{"compound": "Al1 In1 O3", "space_group": "R3c, No. 161", "system": "(11-20) surface, slab thickness = 7.7 Å", "method": "DFT (PBEsol)", "ionization potential [eV]": 6.62}
{"compound": "Ge1 N8 Si2 Sn3", "space_group": "Pm, No. 6", "method": "HSE03", "calculated band gap [eV]": 2.48}